Computed values

DFT-LDA predicts that cubic ClCsO4 has an average electron effective mass of 0.58 m₀. GFN1-xTB (tight binding) predicts that wurtzite BP (P63mc) (+1% biaxial strain in the (0001) plane) (remark: doubtful) has an average electron effective mass of 0.58 m₀. In experiments on unstrained BP (zincblende, F-43m), the electron mass is 0.67 m_e (300 K). DFT (PBEsol) predicts that a sheet of GePH6F has an average electron effective mass of 0.48 m₀. DFT (PBE) gives AlGa5N6 (R3) (-0.8% uniaxial strain along [0001]) an average electron effective mass of 0.19 m₀. revPBE predicts that Zn4SSe2Te (P3m1) (+2.4% biaxial strain in the (0001) plane) has an average electron effective mass of 0.12 m₀. DFT (PBEsol) gives CdMgO6Sn2 (R3) (+2% uniaxial strain along [1-100]) an average electron effective mass of 0.22 m₀. vdW-DF-cx gives Ag3Cu5O4 (Cm) (-1.5% biaxial strain in the (001) plane) (remark: doubtful: the gap is so narrow that the bands may be inverted) an average electron effective mass of 0.68 m₀. RPBE gives LaScGa2O6 (P4/mmm) an average electron effective mass of 0.97 m₀.